Computed values

* ordered K₀.₅Li₀.₅O₄Br (R3̄m), pressurized to 5 GPa: PBE0@PBE computed band gap 5.80 eV